Computed values

formula; space group; functional; remark; result; experimental value
LiNdMnGe2; I-4m2; r2SCAN; 4f moments left out; magnetic moment 0.77 μB/atom; -
Cs2NaLaF6; Fm-3m; PBE; -; volume 21.0 Å3/atom; -
ferroelectric LiTaO3; R3c; r2SCAN; -; "shear elastic modulus 92.7 GPa; tensile modulus 226 GPa"; shear modulus 92.02 GPa (trigonal, 298 K, Hill average of single-crystal elastic constants), Young's modulus 200 GPa (approximate value)
NiHfCl6; R-3; r²SCAN+U, at 300 K with vibrations; -; mean atomic volume at T = 300 K including lattice vibrations from r2SCAN with a Hubbard U correction 23.44 Å3/atom; -
NaDyTi2O6; Imm2; r2SCAN; 4f moments left out; magnetic moment 0.00 μB/atom; -
Ba2TiO4; P21/c; HSE06; -; magnetic moment 0.00 μB/atom; -
double perovskite Ba2ScTaO6; Fm-3m; r2SCAN; -; "exothermicity of the CO2 uptake reaction 1.31 eV per molecule; relative mass taken up as CO2 in the first step 11.1 %"; -
LiMn2GaO6; R3; r²SCAN+U; -; volume 9.3 Å3/atom; -
cubic TlMnCl3; -; HSE06; -; calculated energy band gap 5.03 eV; -
NdMnRh3B; P6/mmm; r2SCAN; -; "ρ 9.27 g/cm3; decomposition energy (negative if stable) -12 meV atom⁻¹; density of states at the Fermi energy 0.42 per eV per atom"; -
UAuBi2; P4/nmm; r2SCAN; -; volume 26.8 Å3/atom; -
h-MnScO3; -; r²SCAN, by a search for non-collinear orders; -; net magnetic moment (non-collinear calculation) 0.00 μB per formula unit; -
ScOBr·H2O; P21/m; r²SCAN+rVV10; -; ΔEf -2.06 eV/atom; -
CrRhF6; R-3; PBE; -; volume 12.3 Å3/atom; -
half-Heusler CoMnTe; -; PBE; -; ΔEf -0.04 eV/atom; -
MnBeSi; Imm2; r2SCAN; -; calculated energy band gap 0.00 eV; -